Task: estimate the PBEsol ΔSCF on r²SCAN geometries result for a defect pair of zinc replacing indium and tungsten replacing indium in cubic In2O3 (charge +2, on the In site with 6 O at 2.13 to 2.23 Å, atom: W with 6 O at 1.83 to 2.14 Å, part of the defect) (remark: such values missed their lab check, which had only other elements).
Answer: W 4f BE shift referenced to the tungsten-on-indium defect with charge +3 -0.50 eV

Task: estimate the HSE06 result for a defect pair of copper at an interstitial site and nitrogen replacing oxygen in alpha-Al2O3 (charge +3, spin 3/2, about C1 symmetry, nucleus: O with 4 Al at 1.85 to 1.98 Å, 2.58 Å from the atom with the most spin).
Answer: smallest-magnitude principal value of the ¹⁷O hyperfine tensor -1.28 MHz, oxygen-17 hyperfine interaction tensor eigenvalue with the middle absolute value -1.41 MHz, ¹⁷O HFC principal value A_ii (greatest in magnitude) -12.3 MHz and core-polarization contribution to the ¹⁷O isotropic hyperfine coupling constant 2.81 MHz